| compound | symmetry | case | functional | remark | result |
|---|---|---|---|---|---|
| Y₅PdCu₄ | No. 123 | - | PET-OMAD-S (machine-learned potential) | - | elastic tensor component C44 35.55 GPa; Hill-averaged Poisson ratio 0.308; polycrystalline longitudinal elastic wave velocity v_l 4.260 km s⁻¹; polycrystalline transverse sound velocity 2.244 km s⁻¹; Θ_D (elastic) 274.2 K |
| FeCoHfSi₂ | No. 119 | (100) facet, 7.5 Å thick film | HISS | - | calculated energy gap 0.00 eV |
| NiCdF₆ | No. 148 | neutral Niᵢ, 32-atom supercell, elemental reference states | DFT (LDA) | - | defect formation enthalpy ΔH_f -1.24 eV |
| HfWO₄ | - | slab cut parallel to the (100) plane, film thickness ca. 10 Å, Miller indices {110} referred to the underlying tetragonal lattice | DFT-PBEsol | - | cell length a 3.021 Å; cell parameter along the b axis 6.949 Å; mean nearest-neighbour (NN) spacing 1.961 Å; vertical distance between the top and bottom atoms 9.502 Å |
| MnTe₂S₆ | No. 12 | - | DFT-r2SCAN | - | magnetic moment 0.33 μB per atom |
| MnFeGe | No. 59 | - | mBEEF | doubtful: it includes the strain energy of another functional's geometry | E_f -0.20 eV atom⁻¹ |
| CaHgBr₂ | No. 166 | - | DFT-PBEsol | - | CBM effective mass 0.32 m0 |
| Li2Cd2Ti | P4/m | - | DFT (LDA) | - | magnetic moment 0.22 μB per atom |
| TiNbV | P4/nmm | (110) surface, 6.7 Å film | DFT-r2SCAN | - | calculated energy gap 0.00 eV |
| AlB₄P₃As₂ | No. 160 | Sb_P (site 1 of 3), sublattice concentration 1/12 | DFT-HSE06 | doubtful: it includes the strain energy of another functional's geometry | ΔE_sub 1.64 eV |
| Li2HgSiSe4 | I-42m | (100) surface, 11.4 Å film | DFT-r2SCAN | - | surface energy σ 0.44 J m⁻² |
| Y₃Zn₂Ga | No. 164 | - | DFT-PBEsol | - | average volume per atom 21.8 Å³/atom |
| Sb2AsS2 | C2/m | Ir substituting for Sb (5-fold site), 1 in 12 | HSE06+D3(BJ) | - | calculated maximum bandgap in the neighbourhood of the Fermi energy 0.515 eV; calculated electronic gap between occupied and empty levels 0.515 eV |
| IrPtNi2Al4 | I4mm | (100) surface, 6.1 Å film | DFT-r2SCAN | - | mean density of states in a window of roughly ±0.2 eV centred on E_F 0.483 states/eV per atom |
| TiNi₃Si₄ | No. 26 | neutral V_Si (site 4 of 4), 32-site supercell | DFT-r2SCAN | - | avg. 1NN radial relaxation around the defect (+ outward, − inward) 0.018 Å; greatest distance moved by any host atom 0.143 Å |
| Cs₂BaSn₂S₄ | No. 12 | neutral V_S (6-fold site), 27-atom supercell, elemental reference states | DFT-PBEsol | - | defect formation enthalpy ΔH_f 2.19 eV |